formula & system & method & remark & wave number (harmonic) [cm⁻¹] \\
\hline
OH-terminated α-cristobalite SiO2(101) with 4.9 single Si-OH groups per nm² & gain peak (mostly the O-H stretch of hydrogen-bonded OH bonded to Si; the lower in wavenumber of 2 such) in the infrared difference spectrum (after less before, reacting groups only, field normal to the surface, 20 cm-1 line width) of the step O-H* + RuCpEt(CO)2 → O-Ru(C5H5)(CO)2* + C2H6, 1.6 nm² cell & r2SCAN+rVV10 & such values missed their lab check in r2SCAN+rVV10; the product may have lower forms & 3471 \\